First-principles data

## amorphous InGaZnO4 surface model (OH coverage = 6.9 nm⁻²), band of the skeletal bend at N bonded to two C and Si (the highest in wavenumber of 3 such; one mode per cell) at the reacting site before the step O-SiH2(NEt2)* + H2O → O-SiH2(OH)* + HNEt2 (earlier: SiH2(NEt2)2 binds at O-H and loses NEt2 as HNEt2), 1.2 nm² surface cell
GGA-PBEsol results
remark: not checked against measurements; one small patch, and a learned potential made the glass
IR intensity per cell from the dynamic dipole normal to the surface: 0.2 km/mol